Calculated properties

| Formula | Space group | Functional | Result |
|---|---|---|---|
| yttrium silver chloride (YAgCl₄) | No. 10 | r2SCAN+rVV10 | electron effective mass 1.40 electron masses |
| Sn₃TeSeS | No. 11 | r2SCAN+rVV10 | elastic constant (C11) 30.3 GPa; elastic constant (C12) 23.4 GPa; elastic constant (C13) 22.5 GPa; elastic constant (C22) 67.3 GPa; elastic constant (C23) 19.9 GPa; elastic constant (C33) 45.1 GPa |
| calcium yttrium zinc germanide (Ca₂YZn₄Ge₄) | No. 71 | DFT-r2SCAN | reflectance (450 nm) 48 %; reflectance (550 nm) 45 %; reflectance (633 nm) 43 %; reflectance (650 nm) 42 % |
| Y₂TiIr₃ intermetallic | No. 194 | DFT-r2SCAN | volume 18.2 Å³ per atom |
| ScCo₂SbO₆ | No. 146 | r2SCAN+U | computed least direct gap 2.85 eV; computed band gap with spin-orbit coupling 2.79 eV |
| HfTiPt₆ intermetallic | No. 123 | DFT-r2SCAN | interband ε2 (3 eV) 28; interband ε2 (5 eV) 8.8 |
| BiN₉ | No. 2 | r2SCAN+rVV10 | volume 13.4 Å³ per atom |
| strontium yttrium gold sulfide (SrYAuS₃) | No. 63 | DFT-r2SCAN | mean Bader charge (Sr) 1.57 e; mean Bader charge (Y) 2.02 e; mean Bader charge (Au) -0.13 e; mean Bader charge (S) -1.15 e |
| tungsten arsenide (WAs₂) | No. 36 | DFT-r2SCAN | states at the Fermi level 0.18 per eV per atom |
| IrBaAsF | No. 129 | DFT-r2SCAN | states at Fermi level with spin-orbit coupling 0.36 per eV per atom |
| Ba₂SrIr intermetallic | No. 71 | r2SCAN+rVV10 | states at the Fermi level per eV per atom of its element (Ba 5d) 0.67; states at the Fermi level per eV per atom of its element (Sr 4d) 0.50; states at the Fermi level per eV per atom of its element (Ir 5d) 0.12 |
| CaLaPd₂ intermetallic | No. 123 | DFT-r2SCAN | volume 23.3 Å³ per atom |
| scandium nickel ruthenium carbide (ScNi₂RuC) | No. 123 | DFT-r2SCAN | unscreened plasma energy of free electrons 3.72 eV; least unscreened plasma energy over polarisations 3.11 eV; lowest plasmon 14.67 eV; sunlight absorbed by an opaque piece 50 %; daylight through a 10 nm film 23 %; width of hyperbolic range 0.00 eV |
| ZrNi intermetallic | No. 62 | DFT-r2SCAN | colour CIELAB (L*) 79; colour CIELAB (a*) 1; colour CIELAB (b*) 3; colour CIELAB (C*) 4 |
| UHg₃Se₂F₆ | No. 12 | r2SCAN+rVV10 | volume 20.3 Å³ per atom |
| francium nickel oxide (FrNiO₂) | No. 12 | DFT-HSE06 | sizes of the largest moments within atomic spheres (Ni) 0.81 μB |